First-principles data

K$_{3}$RaI$_{4}$ (space group P6$_{3}$/mmc, #194) by r²SCAN+rVV10 => formation energy -1.64 eV/atom
Y$_{2}$CuZn$_{3}$Ga$_{4}$ (space group P$\bar{4}$m2, #115) by r2SCAN => interband ε2 (3 eV) 17, interband ε2 (5 eV) 8.5
La$_{2}$Rh$_{4}$ZnSb$_{3}$ (space group P$\bar{4}$m2, #115) by r2SCAN => resistivity times mean free path along worst axis 52.4 ×10⁻¹⁶ Ω m²
InTa$_{2}$F$_{11}$ (space group Ibam, #72) by r2SCAN => electron mass (along b) 2.6 m_e, electron mass (along a) 2.9 m_e
GeNTe (space group C2/m) by r²SCAN+rVV10 => electron mass (along b) 0.082 m_e, electron mass (along a) 0.083 m_e, electron mass (normal to the ab plane) 15 m_e
Na2CaPuO4 (space group P2/m) by r2SCAN => formation energy -2.75 eV/atom
Ba$_{3}$Ag$_{2}$Zn$_{4}$ (space group C2/m, #12) by r2SCAN => formation energy -0.23 eV/atom
ordered PtSb$_{0.5}$As$_{0.5}$ (space group P3m1, #156) by r2SCAN => electrons per atom (filled shells, Pt 5d) 8.9, band centre from the Fermi level (filled shells, Pt 5d) -3.49 eV, electrons per atom (filled shells, Sb 5s) 1.7, band centre from the Fermi level (filled shells, Sb 5s) -9.50 eV, electrons per atom (filled shells, Sb 5p) 3.1, band centre from the Fermi level (filled shells, Sb 5p) -3.68 eV